Simulation summary

According to r²SCAN+U, monoclinic Ca<sub>3</sub>LaV<sub>4</sub>O<sub>12</sub> (Pm) has an elastic constant (C44) of 116 GPa, an elastic constant (C55) of 113 GPa, an elastic constant (C66) of 96.4 GPa, an elastic constant (C15) of -0.5 GPa, an elastic constant (C25) of -0.4 GPa and an elastic constant (C35) of -1.6 GPa.
According to DFT-r2SCAN, monoclinic Ti<sub>6</sub>Rh<sub>2</sub>Al (C2/m) has an elastic constant (C44) of 71.0 GPa, an elastic constant (C55) of 60.4 GPa, an elastic constant (C66) of 82.6 GPa, an elastic constant (C15) of -5.0 GPa, an elastic constant (C25) of -7.9 GPa and an elastic constant (C35) of 2.9 GPa.
At the DFT-r2SCAN level, monoclinic Ni<sub>3</sub>Rh<sub>4</sub> (Cm) shows an elastic constant (C44) of 152 GPa, an elastic constant (C55) of 99.1 GPa, an elastic constant (C66) of 151 GPa, an elastic constant (C15) of -25.5 GPa, an elastic constant (C25) of -3.1 GPa and an elastic constant (C35) of 39.4 GPa.
At the DFT-r2SCAN level, triclinic MnCu<sub>8</sub>Zn<sub>2</sub> (P-1) shows an elastic constant (C24) of -20.6 GPa, an elastic constant (C25) of 14.8 GPa, an elastic constant (C26) of 5.4 GPa, an elastic constant (C34) of 18.7 GPa, an elastic constant (C35) of -21.5 GPa and an elastic constant (C36) of 21.6 GPa.
According to DFT-r2SCAN, BaPtGa2 (Cmcm) has an elastic constant (C11) of 127 GPa, an elastic constant (C12) of 37.2 GPa, an elastic constant (C13) of 62.1 GPa, an elastic constant (C22) of 81.1 GPa, an elastic constant (C23) of 42.8 GPa and an elastic constant (C33) of 95.7 GPa.
At the r²SCAN+rVV10 level, monoclinic ZrTe<sub>2</sub>S (P2<sub>1</sub>/m) shows an elastic constant (C44) of 18.6 GPa, an elastic constant (C55) of 8.3 GPa, an elastic constant (C66) of 10.6 GPa, an elastic constant (C15) of 1.6 GPa, an elastic constant (C25) of -3.8 GPa and an elastic constant (C35) of 0.9 GPa.
According to DFT-r2SCAN, orthorhombic BaSrSnGe (Amm2) has an elastic constant (C44) of 18.2 GPa, an elastic constant (C55) of 18.2 GPa and an elastic constant (C66) of 37.2 GPa.
According to DFT-r2SCAN, tetragonal Y<sub>5</sub>NiAg<sub>4</sub> (P4/mmm) has an elastic constant (C11) of 113 GPa, an elastic constant (C12) of 52.3 GPa, an elastic constant (C13) of 58.6 GPa, an elastic constant (C33) of 109 GPa, an elastic constant (C44) of 29.6 GPa and an elastic constant (C66) of 31.3 GPa.
At the DFT-r2SCAN level, orthorhombic YAu<sub>4</sub>Si<sub>2</sub> (Cmmm) shows an elastic constant (C44) of 45.4 GPa, an elastic constant (C55) of 16.6 GPa and an elastic constant (C66) of 40.5 GPa.
At the r²SCAN+rVV10 level, monoclinic La<sub>6</sub>AsP<sub>5</sub> (C2/m) shows an elastic constant (C44) of 60.8 GPa, an elastic constant (C55) of 60.6 GPa, an elastic constant (C66) of 48.1 GPa, an elastic constant (C15) of -17.7 GPa, an elastic constant (C25) of 17.8 GPa and an elastic constant (C35) of 0.0 GPa.
According to DFT-r2SCAN, orthorhombic ZrAu<sub>2</sub>Zn<sub>2</sub> (Cmcm) has an elastic constant (C44) of 40.6 GPa, an elastic constant (C55) of 17.0 GPa and an elastic constant (C66) of 63.0 GPa.
According to r²SCAN+rVV10, triclinic C<sub>7</sub>H<sub>5</sub>ClN<sub>2</sub>O<sub>2</sub> (P-1) has an elastic constant (C45) of 0.0 GPa, an elastic constant (C46) of -0.4 GPa and an elastic constant (C56) of 0.8 GPa.
According to DFT-r2SCAN, orthorhombic La<sub>3</sub>NiRh<sub>2</sub>In<sub>2</sub>Sn (Amm2) has an elastic constant (C11) of 137 GPa, an elastic constant (C12) of 73.1 GPa, an elastic constant (C13) of 74.4 GPa, an elastic constant (C22) of 122 GPa, an elastic constant (C23) of 66.3 GPa and an elastic constant (C33) of 120 GPa.
At the DFT-r2SCAN level, tetragonal SrMgAgAu<sub>2</sub> (I-4m2) shows an elastic constant (C11) of 73.4 GPa, an elastic constant (C12) of 55.5 GPa, an elastic constant (C13) of 57.2 GPa, an elastic constant (C33) of 108 GPa, an elastic constant (C44) of 22.2 GPa and an elastic constant (C66) of 26.5 GPa.
According to DFT-r2SCAN, La2MgRh3Ge4 (P-4m2) has an elastic constant (C11) of 170 GPa, an elastic constant (C12) of 76.9 GPa, an elastic constant (C13) of 95.1 GPa, an elastic constant (C33) of 165 GPa, an elastic constant (C44) of 54.9 GPa and an elastic constant (C66) of 23.0 GPa.
According to DFT-r2SCAN, orthorhombic Sr<sub>2</sub>CuF<sub>6</sub> (Cmce) has an elastic constant (C11) of 137 GPa, an elastic constant (C12) of 53.9 GPa, an elastic constant (C13) of 53.8 GPa, an elastic constant (C22) of 105 GPa, an elastic constant (C23) of 50.4 GPa and an elastic constant (C33) of 105 GPa.
At the DFT-r2SCAN level, rhombohedral La<sub>2</sub>Pt<sub>6</sub>SnB (R-3m) shows an elastic constant (C11) of 211 GPa, an elastic constant (C12) of 98.0 GPa, an elastic constant (C13) of 109 GPa, an elastic constant (C33) of 182 GPa, an elastic constant (C44) of 51.4 GPa and an elastic constant (C14) of -14.7 GPa.
At the DFT-r2SCAN level, tetragonal Ba<sub>3</sub>In<sub>2</sub>O<sub>4</sub>S<sub>2</sub> (I4/mmm) shows an elastic constant (C11) of 133 GPa, an elastic constant (C12) of 98.7 GPa, an elastic constant (C13) of 31.9 GPa, an elastic constant (C33) of 104 GPa, an elastic constant (C44) of 27.1 GPa and an elastic constant (C66) of 84.4 GPa.
According to r²SCAN+rVV10, triclinic TaMo<sub>4</sub>Se<sub>10</sub> (P1) has an elastic constant (C45) of -3.1 GPa, an elastic constant (C46) of 1.9 GPa and an elastic constant (C56) of -12.8 GPa.
At the DFT-r2SCAN level, tetragonal Mg<sub>3</sub>Pd<sub>4</sub>Sn (I4/mmm) shows an elastic constant (C11) of 185 GPa, an elastic constant (C12) of 49.8 GPa, an elastic constant (C13) of 104 GPa, an elastic constant (C33) of 132 GPa, an elastic constant (C44) of 66.1 GPa and an elastic constant (C66) of 11.0 GPa.
At the DFT-r2SCAN level, orthorhombic SrRhCu (Imma) shows an elastic constant (C11) of 117 GPa, an elastic constant (C12) of 64.4 GPa, an elastic constant (C13) of 74.5 GPa, an elastic constant (C22) of 154 GPa, an elastic constant (C23) of 70.0 GPa and an elastic constant (C33) of 123 GPa.
According to DFT-r2SCAN, rhombohedral Y<sub>4</sub>Rh<sub>3</sub> (R-3m) has an elastic constant (C11) of 135 GPa, an elastic constant (C12) of 65.8 GPa, an elastic constant (C13) of 76.1 GPa, an elastic constant (C33) of 112 GPa, an elastic constant (C44) of 51.7 GPa and an elastic constant (C14) of 20.9 GPa.
At the DFT-r2SCAN level, monoclinic CoSi (P2<sub>1</sub>/c) shows an elastic constant (C46) of 7.8 GPa.
At the DFT-r2SCAN level, Tb2Re3Si5 (P4/mnc) shows an elastic constant (C11) of 333 GPa, an elastic constant (C12) of 124 GPa, an elastic constant (C13) of 109 GPa, an elastic constant (C33) of 243 GPa, an elastic constant (C44) of 89.9 GPa and an elastic constant (C66) of 119 GPa.